Calculated properties

Within r2SCAN+D3(BJ), a neutral P-on-Cd antisite in BaCdP2O7 (P-1) (44-atom cell, from the pure elements) (remark: doubtful: it includes the strain energy of another functional's geometry) is found to have a defect formation energy of 3.37 eV. A neutral aluminum vacancy in Sc3In2Al (P4/mmm, No. 123) (24-atom supercell, elemental reference states) was studied in TM (remark: doubtful: it includes the strain energy of another functional's geometry), where its defect formation energy equals 2.31 eV. Within PBEsol, a neutral magnesium vacancy (next to 12 Mg) in Mg7In (Fm-3m, No. 225) (64-atom simulation cell, Mg-rich chemical potentials) (remark: doubtful) is found to have a defect formation energy of 1.08 eV. Neutral antisite antimony on the strontium sublattice in SrSbO2Cl (Cmcm, No. 63) (30-atom supercell, elemental reference states) was studied in HSE06 (remark: doubtful: it includes the strain energy of another functional's geometry), where its defect formation energy equals 6.66 eV. A neutral Sn interstitial in Pb2CdSn3S6 (P-1) (36-atom cell, from the pure elements) was studied in HSE06 (remark: doubtful: it includes the strain energy of another functional's geometry), where its defect formation energy equals 3.18 eV. Within PET-MAD-S 1.6 (machine-learned potential), a neutral rhodium vacancy in Nb3Rh (Fm-3m, No. 225) (32-atom simulation cell, Nb-rich chemical potentials) is found to have a defect formation energy of 2.63 eV. A neutral boron interstitial defect in LaAgSb2 (P4/nmm, No. 129) (32-atom supercell, elemental reference states) was studied in PBEsol, where its defect formation energy equals 2.48 eV. A neutral Sr vacancy (next to 6 Au, 3 Ga and 3 Mg) in Sr3Mg2Au4Ga2 (P-3m1) (44-atom cell, from the pure elements) was studied in PBEsol, where its defect formation energy equals 2.32 eV. Within TM, a neutral platinum vacancy (12-fold site) in Pt5AlSi (P4/mmm, No. 123) (28-atom supercell, elemental reference states) (remark: doubtful: it includes the strain energy of another functional's geometry) is found to have a defect formation energy of 1.67 eV. Within PBEsol, a neutral Ru vacancy (6-fold site) in Ta6Ru7 (R-3m) (52-atom cell, Ta-rich) is found to have a defect formation energy of 1.76 eV. Within PBEsol, a neutral tellurium vacancy (5-fold site) in PuTe2 (P4/nmm, No. 129) (24-atom simulation cell, Te-rich chemical potentials) is found to have a defect formation energy of 2.67 eV. A neutral strontium vacancy in SrPdF6 (R-3, No. 148) (32-atom supercell, elemental reference states) was studied in HSE06 (remark: doubtful: it includes the strain energy of another functional's geometry), where its defect formation energy equals 15.12 eV. Within optB88-vdW, a neutral B interstitial in Ir7In (Fm-3m) (32-atom cell, Ir-rich) (remark: doubtful: it includes the strain energy of another functional's geometry) is found to have a defect formation energy of 1.52 eV. Within SOGGA, a neutral Nb vacancy in TiSi2NbC4 (P3m1) (32-atom cell, from the pure elements) (remark: doubtful: it includes the strain energy of another functional's geometry) is found to have a defect formation energy of 4.45 eV. A neutral zinc vacancy (next to 4 Te) in HgZn4STe4 (Cm, No. 8) (30-atom supercell, elemental reference states) was studied in PET-MAD-S 1.6 (machine-learned potential), where its defect formation energy equals 2.43 eV. Neutral antisite tantalum on the niobium sublattice in TiTa4NbC6 (P3m1, No. 156) (48-atom supercell, elemental reference states) was studied in PBEsol, where its defect formation energy equals -0.15 eV.